Simulation summary

Calculations on pyrite-type MgSe2 (temperature: 600, bands: hse06, carriers: holes, doping: 19) with AMSET without the carriers' screening of phonons (r²SCAN's bands fitted to HSE06's, with spin-orbit coupling) yield an AMSET hole drift mobility at T = 600 K of 12 cm²/Vs, a second-best-axis μp at 600 K computed with AMSET of 12 cm²/Vs, a ratio of POP to total scattering rate for holes in the pristine crystal at T = 600 K of 96 %, a hole POP scattering rate at 600 K (undoped crystal) of 168.2 per ps, a μh (p = 10¹⁹ cm⁻³, 600 K, AMSET) of 10 cm²/Vs and a p-type conductivity at p = 10¹⁹ cm⁻³ and 600 K (AMSET) of 15 S/cm.
Calculations on tetragonal Sc4TiN5 (space group I4/mmm) with r²SCAN with the coupling to phonons yield a r2SCAN electronic specific heat coefficient γ, including any spin-orbit correction of 5.10 mJ/(mol K²).
Calculations on the (210) surface of InMo4O6 (space group P4/mbm) with r²SCAN yield a γ_surf of 0.98 J/m^2.
With r²SCAN, we obtain for the (061) facet of orthorhombic Mn2CoAl2B2 (space group Cmmm) a vacuum work function of 4.69 eV.
Calculations on orthorhombic Ba5Ga6O14 (space group Cmc21) with HSE06 yield a theoretical band-gap energy of 4.56 eV.
With r²SCAN+rVV10, we obtain for tetragonal Mg4MnTe4Se (space group I-4) (remark: with a line 95% as strong at 265 cm⁻¹) a ν of the most intense IR absorption of 239 cm-1.
Calculations on orthorhombic MgSn2Bi2 (space group Cmc21) with r²SCAN yield a V/N of 30.3 A^3/atom.
As measured, Li (phase not stated) has a work function of 2.9 eV (relatively uncertain value, field emission). With r²SCAN+rVV10, we obtain for the (01-18) facet of Sm-type elemental lithium a vacuum work function of 3.08 eV.
Calculations on monoclinic copper(II) monofluorophosphate (space group P21/c) with r²SCAN+U yield an elastic shear modulus of 21 GPa and a modulus of elasticity of 50 GPa.
Calculations on tetragonal PbSn4Te5 (space group I4/mmm) with HSE06 yield a theoretical minimum direct energy gap of 0.37 eV.
When BaMoO4 (I41/a) is measured, the formation enthalpy is -1545.6 kJ/mol (precipitated). With r²SCAN, we obtain for scheelite-type barium molybdate(VI) a formation energy per atom of -2.76 eV per atom.
Experiment gives Ba2LaBiO6 (C2/m) an optical gap of 1.77 eV (monoclinic double perovskite, powder, diffuse reflectance). With HSE06, we obtain for Ba2LaBiO6 (space group C2/m) a theoretical band-gap energy of 3.65 eV.
With HSE06, we obtain for monoclinic ScAsS3 (space group P21/m) a theoretical band-gap energy of 1.38 eV.
Calculations on YHf4N5 (space group I4/m) with the Boltzmann equation for a metal (r²SCAN, scaled by Ziman's formula, with PBEsol's spin-orbit correction) yield a r2SCAN Ziman electron-phonon resistivity at 77 K, SOC-corrected where applicable of 2.28 μΩ·cm.
With rev-vdW-DF2, we obtain for rhombohedral Th2BI2 (space group R-3m) a mass density of 7.88 g/cm^3, an E_hull (compound itself excluded from the hull) of -27 meV atom⁻¹ and an electronic DOS g(EF) of 0.48 per eV per atom.
Calculations on scheelite zirconium orthogermanate with Boltzmann equation in r²SCAN yield a wave-like tunneling fraction of the lattice thermal conductivity at 300 K from the Boltzmann transport equation with r2SCAN of 2.93 %, a max/min LTC anisotropy at 300 K (DFT-r2SCAN + BTE) of 1.59, a κ_lat along the lowest-conductivity axis (T = 300 K, BTE, r²SCAN) of 9.52 W m-1 K-1, a mean relative phonon linewidth at 300 K (BTE, r2SCAN) of 1.10 % and an avg. lattice thermal conductivity (LTC) at 300 K with the r2SCAN meta-GGA of 13.27 W m-1 K-1.
Experiment gives KB6 (Pm-3m) a density of 2.28 g/cm³ (cubic, theoretical density). Calculations on cubic potassium hexaboride (space group Pm-3m) with r²SCAN yield a mass density of 2.31 g/cm^3, an E_hull (compound itself excluded from the hull) of -8 meV atom⁻¹, an atomization energy per atom of 5.51 eV per atom and an electronic DOS g(EF) of 0.17 per eV per atom.
With r²SCAN, we obtain for orthorhombic Y2TeO6 (space group P212121) a bulk modulus of 142 GPa.
Calculations on Hg5Te4Se (space group I-4) with HSE06 yield a theoretical band-gap energy of 0.00 eV.
Calculations on triclinic Pd13Te2 (space group P-1) with r²SCAN yield an elastic shear modulus of 30 GPa and a modulus of elasticity of 85 GPa.
Calculations on rhombohedral TaBSe (space group R-3m) with vdW-DF-cx yield a mass density of 10.11 g/cm^3, an E_hull (compound itself excluded from the hull) of -59 meV atom⁻¹ and an electronic DOS g(EF) of 0.19 per eV per atom.
With HSE06 with spin-orbit coupling where it matters, at 300 K, we obtain for chalcopyrite BeSiAs2 (carriers: holes) a HSE06 hole DOS mass of 0.60 mₑ.
With r²SCAN with independent particles and G0W0's gap, we obtain for monoclinic GaAl2N3 (space group Cm) an Abbe number (νd) of 44.7, a variation of the optical absorption onset with polarisation of 0.07 eV, a high-frequency dielectric constant ε∞ in the independent-particle approximation of 4.10, a theoretical maximum solar cell efficiency for a film 500 nm thick of 0.0 % and an α(589 nm) of 0.00 per μm.
Calculations on SrMg2Au4 (space group I4/mmm) with the Boltzmann equation for a metal (on r²SCAN's electron-phonon coupling, with PBEsol's spin-orbit correction) yield a r2SCAN electron mean free path at 300 K, including any spin-orbit correction of 16.9 nm, a phonon-limited electrical resistivity at 300 K (r2SCAN, including any spin-orbit correction) of 13.03 μΩ·cm, a line resistivity at 8 nm linewidth and 300 K (square cross-section, r2SCAN with any spin-orbit coupling correction) of 33.3 μΩ·cm, an electron transport relaxation time τtr at 300 K (Drude model, r2SCAN, incl. any SOC correction) of 16.9 fs, an electrical resistivity anisotropy ratio (max/min) of 1.50 and a minimum eigenvalue of the electron-phonon resistivity tensor ρe-ph at 300 K of 11.58 μΩ·cm.